DFT results

According to r²SCAN on HSE06 geometries, vanadium (V, which isn't a vacancy) on Si's site in Si2N2O [Cmc21] (charge 0, spin 1/2, about C1 symmetry, nucleus: Si with 1 O at 1.62 Å and 3 N at 1.71 to 1.73 Å, 3.07 Å from the atom with the most spin) has a site spin magnetisation (Voronoi-cell integration) of 0.003 electrons.